First-principles data

orthorhombic Co4ZrTiSi4 (Pmmn), (2,2) superlattice | BEEF-vdW | atomic volume: 13.2 A^3/atom
trigonal Cu6InSn (P-3m1), (2,2) superlattice | SCAN+rVV10 | average DOS within approximately ±0.4 eV of the Fermi level: 0.284 states/eV per atom
orthorhombic KRbBr2F2 (Cmme), (2,2) superlattice | r2SCAN | formation enthalpy: -2.03 eV per atom
cubic LaOH (F-43m) | HSE06 | calculated energy gap: 4.81 eV
Co4Pt2Al3Ga3 (Pmmm), 1 + 1 superlattice | PBEsol | atomic volume: 12.4 A^3/atom
monoclinic TiSnO4 (P2/c), (1,1) superlattice | SCAN+rVV10 | median energy of optical transitions: 6.976 eV
trigonal Rb2Pb2AsBi (P3m1) | HSE06 | E_onset (α = 10 μm⁻¹): 1.283 eV | reflectance (589 nm): 34.52 % | optical constant n at 589 nm: 3.411 | extinction coefficient at 589 nm: 1.175 | optical constant n at 193 nm: 0.626 | extinction coefficient at 193 nm: 1.584
tetragonal LaIr2AsSi (I4mm) | r2SCAN+rVV10 | atomic volume: 17.9 A^3/atom
MnRhCoGa (F-43m) | PBEsol | Voigt–Reuss–Hill shear modulus: 92.82 GPa | VRH-averaged elastic modulus E: 243.4 GPa | second-order elastic constant C11: 288.1 GPa | second-order elastic constant C12: 178.0 GPa | second-order elastic constant C44: 131.7 GPa | Poisson's ratio (Voigt–Reuss–Hill average): 0.311
Sr2Y2O4IBr (P4mm), 2 + 2 superlattice | HSE06 | atomic volume: 22.2 A^3/atom
cubic VFe2Si (F-43m) | rMS-RPBEl (remark: doubtful) | magnetization M: 0.60 μB/atom
orthorhombic MgZnSe2 (Cmmm), (1,1) superlattice | GLLB-SC | orientationally averaged effective hole mass (harmonic average): 0.745 m₀
monoclinic CuAuS2F2 (P2/m), (1,1) superlattice | r2SCAN+D3(BJ)-ATM | average DOS within approximately ±0.4 eV of the Fermi level: 0.504 states/eV per atom
tetragonal CdPbZr6 (P4/mmm), (1,1) superlattice | LAK | average DOS within approximately ±0.4 eV of the Fermi level: 0.857 states/eV per atom
rhombohedral MnAsTe2 (R-3m), (1,1) superlattice | PBEsol | atomic volume: 23.7 A^3/atom
orthorhombic CrFePt2 (Pmm2) | BEEF-vdW (remark: not the ground state) | average DOS within approximately ±0.4 eV of the Fermi level: 1.074 states/eV per atom | spin polarization near the Fermi level: 0.08 % | largest on-site spin moment: 3.118 Bohr magnetons
orthorhombic ZrTiSiGe (Pmmm), (1,1) superlattice | LAK | formation enthalpy: -0.39 eV per atom
HfV3 (P4/nmm) | r2SCAN | crystal density: 8.898 g/cc | average nearest-neighbor distance: 2.647 Å | a: 3.074 Å | c: 13.08 Å | avg. distance from Hf to its 13 NNs: 3.048 Å
tetragonal GdInAl2 (P4/mmm) | PET-OMat-S (machine-learned potential) | Voigt–Reuss–Hill shear modulus: 47.94 GPa | VRH-averaged elastic modulus E: 116.5 GPa | second-order elastic constant C11: 126.0 GPa | second-order elastic constant C12: 50.69 GPa | second-order elastic constant C13: 33.98 GPa | second-order elastic constant C33: 123.8 GPa
ZrSnSe4 (I-4) | PET-OMat-S (machine-learned potential) (remark: doubtful: it relaxed to a cell whose proportions differ from the given one's by over 8%) | compression modulus: 8 GPa
HgInGaS4 (P2), 2 + 2 superlattice | PET-OMat-S (machine-learned potential) | compression modulus: 31 GPa
ZnSnO3, 2D form | r2SCAN+rVV10 (remark: doubtful) | work function: 5.45 eV
Hf2Zr4Pt3Rh3 (Pmmm), 1 + 1 superlattice | PBEsol | average DOS within approximately ±0.4 eV of the Fermi level: 0.544 states/eV per atom
HfSSe, 2D form | LDA (remark: doubtful) | IP: 5.79 eV
hexagonal TiNbPd4Al2 (P-6m2), (1,1) superlattice | PET-OMAD-S (machine-learned potential) | atomic volume: 15.7 A^3/atom
CoCu2Al2 (Imm2) | v2-sregTM | calculated energy gap: 0.00 eV
Sb2SSe2, 2D form, 2L, θ = 180°, Se atop S | HSE06+D3 | IP: 5.53 eV
HfZrFeNi (Amm2) | r2SCAN | formation enthalpy: -0.16 eV per atom
tetragonal Ti4Ag (I4/mmm) | r2SCAN | atomic volume: 17.2 A^3/atom
orthorhombic PtSnO (Pca21) | MACE-MPA-0 (machine-learned potential) | Voigt–Reuss–Hill shear modulus: 39.12 GPa | VRH-averaged elastic modulus E: 106.1 GPa | Γ-point frequency of the computational cell's topmost phonon branch: 411.3 1/cm | Poisson's ratio (Voigt–Reuss–Hill average): 0.356 | polycrystalline longitudinal elastic wave velocity vl: 3.983 km s⁻¹ | transverse elastic wave velocity in the polycrystal: 1.885 km s⁻¹
tetragonal Hf2Ru (P4/mmm) | r2SCAN | average DOS within approximately ±0.4 eV of the Fermi level: 0.673 states/eV per atom
tetragonal CuBS2 (I-42d) | LDA | formation enthalpy: -0.52 eV per atom